First-principles data

* gas-phase reaction Ru(PhEt)(tBu-dad) → Ru(tBu-dad) + PhEt, PhEt: ethylbenzene, tBu-dad: 1,4-di-tert-butyl-1,4-diazabutadiene: a collision-limit estimate on ωB97M-V//PBE0-D3(BJ) (remark: not checked against measurements; a ground state's spin is unsure) log10 of an upper bound on the high-pressure rate constant in s⁻¹ at 200 °C -8.5, log10 of an upper bound on the high-pressure rate constant in s⁻¹ at 300 °C -3.2, log10 of an upper bound on the high-pressure rate constant in s⁻¹ at 400 °C 0.4
* gas-phase reaction PtI4 → PtI3 + I: a collision-limit estimate on PBE0-D3(BJ) (remark: not checked against measurements; a species has a lower, rearranged form) log10 of an upper bound on the high-pressure rate constant in s⁻¹ at 200 °C 0.9, log10 of an upper bound on the high-pressure rate constant in s⁻¹ at 300 °C 3.7, log10 of an upper bound on the high-pressure rate constant in s⁻¹ at 400 °C 5.7
* gas-phase reaction Ti(NMe2)3(OSiH3) → Ti(NMe2)2(OSiH3) + NMe2: a collision-limit estimate on CCSD(T)//PBE0-D3(BJ) (remark: not checked against measurements) log10 of an upper bound on the high-pressure rate constant in s⁻¹ at 200 °C -17.6, log10 of an upper bound on the high-pressure rate constant in s⁻¹ at 300 °C -11.0, log10 of an upper bound on the high-pressure rate constant in s⁻¹ at 400 °C -6.3
* gas-phase reaction Cr(guan)3 → Cr(guan)2 + guan, guan: N,N'-diisopropyl-2-dimethylamidoguanidinato: a collision-limit estimate on ωB97M-V//PBE0-D3(BJ) (remark: not checked against measurements) log10 of an upper bound on the high-pressure rate constant in s⁻¹ at 200 °C -6.3, log10 of an upper bound on the high-pressure rate constant in s⁻¹ at 300 °C -1.3, log10 of an upper bound on the high-pressure rate constant in s⁻¹ at 400 °C 2.2
* gas-phase reaction SnCpMe3 → SnCpMe2 + Me: a collision-limit estimate on r2SCAN-D4//PBE0-D3(BJ) (remark: not checked against measurements) log10 of an upper bound on the high-pressure rate constant in s⁻¹ at 200 °C -9.8, log10 of an upper bound on the high-pressure rate constant in s⁻¹ at 300 °C -4.9, log10 of an upper bound on the high-pressure rate constant in s⁻¹ at 400 °C -1.4
* gas-phase reaction [BaEt2]2 → 2 BaEt2: a collision-limit estimate on PBE0-D3(BJ) (remark: not checked against measurements) log10 of an upper bound on the high-pressure rate constant in s⁻¹ at 200 °C -1.5, log10 of an upper bound on the high-pressure rate constant in s⁻¹ at 300 °C 2.1, log10 of an upper bound on the high-pressure rate constant in s⁻¹ at 400 °C 4.7
* gas-phase reaction W(OH)6 → W(OH)5 + OH: a collision-limit estimate on PBE0-D3(BJ) (remark: not checked against measurements) log10 of an upper bound on the high-pressure rate constant in s⁻¹ at 200 °C -15.7, log10 of an upper bound on the high-pressure rate constant in s⁻¹ at 300 °C -9.8, log10 of an upper bound on the high-pressure rate constant in s⁻¹ at 400 °C -5.6
* gas-phase reaction MnCp(CO)2(PF3) → MnCp(CO)(PF3) + CO: a collision-limit estimate on ωB97M(2)//PBE0-D3(BJ) (remark: not checked against measurements; far from the other functionals; a ground state's spin is unsure) log10 of an upper bound on the high-pressure rate constant in s⁻¹ at 200 °C -16.6, log10 of an upper bound on the high-pressure rate constant in s⁻¹ at 300 °C -10.3, log10 of an upper bound on the high-pressure rate constant in s⁻¹ at 400 °C -6.0
* the gas-phase reaction [AlMeCl2]2 → 2 AlMeCl2: a collision-limit estimate on r2SCAN-D4//PBE0-D3(BJ) (remark: not checked against measurements) log10 of an upper bound on the high-pressure rate constant in s⁻¹ at 200 °C 4.4, log10 of an upper bound on the high-pressure rate constant in s⁻¹ at 300 °C 6.8, log10 of an upper bound on the high-pressure rate constant in s⁻¹ at 400 °C 8.5
* gas-phase reaction Ru(C2Me2)(CO)4 → Ru(CO)4 + butyne, C2Me2: 2-butyne, butyne: 2-butyne: a collision-limit estimate on ωB97M(2)//PBE0-D3(BJ) (remark: not checked against measurements) log10 of an upper bound on the high-pressure rate constant in s⁻¹ at 200 °C 5.9, log10 of an upper bound on the high-pressure rate constant in s⁻¹ at 300 °C 8.2, log10 of an upper bound on the high-pressure rate constant in s⁻¹ at 400 °C 9.8
* the gas-phase reaction CaF2 → CaF + F: a collision-limit estimate on CCSD(T)//PBE0-D3(BJ) (remark: not checked against measurements) log10 of an upper bound on the high-pressure rate constant in s⁻¹ at 200 °C -48.0, log10 of an upper bound on the high-pressure rate constant in s⁻¹ at 300 °C -36.8, log10 of an upper bound on the high-pressure rate constant in s⁻¹ at 400 °C -28.9
* gas-phase reaction PMe2 → PMe + Me: a collision-limit estimate on CCSD(T)//PBE0-D3(BJ) (remark: not checked against measurements) log10 of an upper bound on the high-pressure rate constant in s⁻¹ at 200 °C -13.0, log10 of an upper bound on the high-pressure rate constant in s⁻¹ at 300 °C -7.6, log10 of an upper bound on the high-pressure rate constant in s⁻¹ at 400 °C -3.9